DFT results

hybrid DFT (HSE06) gives Al2As6In5P (I-4m2, tetragonal) a calculated maximum gap around the Fermi energy of 1.075 eV and a calculated occupied-unoccupied gap of 1.075 eV. hybrid DFT (HSE06) predicts that a (11-20)-oriented CrKO6Os surface (P312, trigonal) (film thickness 7.6 Å) (remark: not the ground state; doubtful: this k-mesh is coarse for a metal) has an ionisation energy of 6.5 eV. hybrid DFT (HSE06) predicts that As4Ba4Mn3N2Ni (P1, triclinic) (remark: doubtful) has a largest local magnetic moment (spin contribution) of 4.143 μ_B. DFT (r2SCAN) predicts that Br substituting for C in rock-salt NbC (Fm-3m) (1 in 16) has a lattice constant a of 4.550 Å, a ⟨dNN⟩ (dopant site, 6-fold coordination) of 2.568 Å and a relative change in volume per atom of 4.688 %.